Compound; Space group; Case; Method; Remark; Defect formation enthalpy ΔHf [eV]
trigonal In5GaSe4S2; P3m1, No. 156; Ga_i^{×}, 36-atom host supercell, chemical potentials taken from the elemental phases; r2SCAN+D3(BJ); -; 1.9
trigonal Be2Zn4SSe5; P3m1, No. 156; Se_S^{×}, 48-atom host supercell, chemical potentials taken from the elemental phases; HSE06; -; 0.3
rhombohedral zinc silicon nitride; R3m, No. 160; Zn_i^{×}, 28-atom host supercell, chemical potentials taken from the elemental phases; LDA; doubtful: it includes the strain energy of another functional's geometry; 4.9
Ca3Pt2Ge3; P21/m; neutral Ge vacancy (9-fold site), 32-atom cell, from the pure elements; PBEsol; -; 1.9
tetragonal Mg3Zn2Sn; P4/mmm, No. 123; Zn_Sn^{×}, 54-atom host supercell, chemical potentials taken from the elemental phases; HSE06; doubtful: it includes the strain energy of another functional's geometry; 0.2
tetragonal Ga4AsSb3; P-4m2, No. 115; Sb_Ga^{×} (next to 2 As and 2 Sb), 32-atom host supercell, chemical potentials taken from the elemental phases; r2SCAN+D3(BJ); -; 2.1
trigonal Ba6GaSb2; P31m, No. 157; B_i^{×}, 27-atom host supercell, chemical potentials taken from the elemental phases; r2SCAN; -; 0.7
tetragonal CsLiMnTe2; I-4m2, No. 119; Mn_i^{×}, 45-atom host supercell, chemical potentials taken from the elemental phases; HSE06; "not the ground state; doubtful: it includes the strain energy of another functional's geometry"; 2.4
MgCd2HgSe4; Pmm2; neutral Cd-on-Hg antisite, 32-atom cell, from the pure elements; PBEsol; -; -0.8
monoclinic SbSeCl; P21/m, No. 11; V_Se^{×}, 24-atom host supercell, chemical potentials taken from the elemental phases; r2SCAN+D3(BJ); doubtful: it relaxed to a cell whose proportions differ from the given one's by over 8%; 1.1
tetragonal SrNiGe3; I4mm, No. 107; V_Ge^{×} (6-fold site), 25-atom host supercell, chemical potentials taken from the elemental phases; PBEsol; -; 1.6
tetragonal Sc2Ir5P2; P4/mmm, No. 123; V_Ir^{×} (12-fold site), 36-atom host supercell, chemical potentials taken from the elemental phases; N12; doubtful: it includes the strain energy of another functional's geometry; 2.5
trigonal La7YCo3; P3, No. 143; V_Co^{×}, 33-atom host supercell, chemical potentials taken from the elemental phases; PBEsol; -; 0.2
CdGa5Al5O16; Cm; neutral O vacancy (site 8 of 12), 27-atom cell, from the pure elements; r2SCAN; -; 5.5
Cd4SSe2Te; Pma2; neutral S-on-Se antisite (site 1 of 2), 32-atom cell, from the pure elements; r2SCAN; -; -0.1
CdZn7S6Se2; P3m1; neutral Li interstitial, 48-atom cell, from the pure elements; r2SCAN; -; 0.9